Simulation summary

compound	symmetry	case	method	remark	result
RaAs3	C2/m	-	HSE03	-	density of states within about 0.4 eV of the Fermi energy 0.061 states/eV per atom
Al2PAs	R-3m	Sb_As center, with 5.56% antimony	r²SCAN+SOC	-	density of states within about 0.4 eV of the Fermi energy 0.264 states/eV per atom
LaAg3Zn2	P6_3/mmc	-	optPBE-vdW	-	density of states within about 0.4 eV of the Fermi energy 0.496 states/eV per atom
6R-TaS2	-	Au_Ta center (site 1 of 2), 1-in-8 replacement	r²SCAN+rVV10	-	density of states within about 0.4 eV of the Fermi energy 0.489 states/eV per atom
Ti3Zn2Ga	C2/m	Al_Ga center, 1-in-6 replacement	hybrid DFT (HSE06)	-	density of states within about 0.4 eV of the Fermi energy 0.639 states/eV per atom
La3Pt7Ag2	C2/m	-	rev-vdW-DF2	-	density of states within about 0.4 eV of the Fermi energy 0.562 states/eV per atom
InAl3B4As8	Cm	Sb_As center (site 6 of 8), 1-in-24 replacement	DFT (PBEsol)	doubtful: it relaxed to a cell whose proportions differ from the given one's by over 8%	density of states within about 0.4 eV of the Fermi energy 0.104 states/eV per atom
AlB2-type ScB2	-	-	hybrid DFT (HSE06)	-	density of states within about 0.4 eV of the Fermi energy 0.223 states/eV per atom
ScHfSb	P4/nmm	-	optB86b-vdW	-	density of states within about 0.4 eV of the Fermi energy 0.821 states/eV per atom
famatinite-type Cu3SbSe4	-	Zr_Sb center, 1-in-4 replacement	r²SCAN+SOC	-	density of states within about 0.4 eV of the Fermi energy 0.399 states/eV per atom
Cu7BiO12	Im-3	neutral V_Cu center (6-fold site), 40 atoms per supercell	MS-B86bl	-	density of states within about 0.4 eV of the Fermi energy 0.442 states/eV per atom
Ba3Ti2S7	I4/mmm	neutral V_Ba center (12-fold site), 24 atoms per supercell	DFT (PBEsol)	-	density of states within about 0.4 eV of the Fermi energy 0.412 states/eV per atom
Sr2Ti2As2OF2	I4/mmm	Mn_Ti center, with 25% manganese	DFT (r2SCAN)	-	density of states within about 0.4 eV of the Fermi energy 0.255 states/eV per atom; degree of spin polarisation around E_F -12.97 %; net spin magnetic moment per cell 4.412 μ_B; max. atomic spin moment m_s 3.848 μ_B
Sr4Pt2Au	R-3m	Ga_Pt center, with 25% gallium	DFT (PBEsol)	-	density of states within about 0.4 eV of the Fermi energy 0.601 states/eV per atom
Ag6InAl	R-3	-	DFT (r2SCAN)	-	density of states within about 0.4 eV of the Fermi energy 0.262 states/eV per atom
Sr2NiGe2	C2/m	-	HISS	-	density of states within about 0.4 eV of the Fermi energy 0.458 states/eV per atom